First-principles data

At the PET-OMat-S (machine-learned potential) level, BaBrPYb (space group No. 160) (remark: doubtful: it relaxed to a cell whose proportions differ from the given one's by over 8%) shows a cell volume per atom of 29 Å³ per atom.
At the PBEsol level, the (11-20) surface of AuGeLa (space group No. 186) (6.7 Å slab) shows an electronic DOS in a window of about ±0.2 eV centered on the Fermi energy of 0.561 states/eV per atom.
At the PBEsol level, the (110) surface of Heusler Ni2MnSn (space group Fm-3m) (4.2 Å film) shows an E_vac − EF of 4.5 eV.
At the PBE0@PBE level, the (11-20) surface of ordered In0.5Al0.5Sb (space group No. 156) (4.5 Å slab) shows a theoretical energy band gap of 2.7 eV.
At the MACE-MPA-0 (machine-learned potential) level, the (110) surface of Co3Fe (space group No. 47) (6.0 Å slab) shows a surface energy per unit area of 2.1 J m-2.
At the PBEsol level, KO6RbW2 (space group No. 225) shows a bulk modulus B of 219 GPa.
At the PBEsol level, an arsenic substitutional on germanium in CGeSi6 (space group No. 6) (on 1 of 4 sublattice sites) shows a lattice parameter along the a axis of 6.040 angstrom, a b of 3.644 angstrom, a lattice parameter c of 6.400 angstrom, a mean distance between the dopant and the closest atom of 2.072 angstrom and a relative change in volume per atom of 0.140 %.
At the PBEsol level, Hf2Si8TaTi (space group No. 6) shows a ΔEf of -0.6 eV per atom.
According to LDA, a neutral tellurium-site vacancy (site 3 of 6) in Sb3ScTe6 (space group No. 8) (periodic cell with 30 atoms) has a M_tot per cell of 0.000 μB and a maximum local spin moment of 0.000 μB.
According to PBEsol, an arsenic substitutional on phosphorus (next to 1 Ga and 3 In) in GaInPSb (space group No. 156) (on 1 of 8 sublattice sites) has a substitutional energy of 0.0 eV.
According to PET-OMat-S (machine-learned potential), the (110) surface of B2 CoGa (4.1 Å slab) has a surface energy per unit area of 1.4 J m-2.
According to HSE06@PBE, SSeSn (space group No. 186) has a theoretical minimum vertical band gap of 1.564 eV.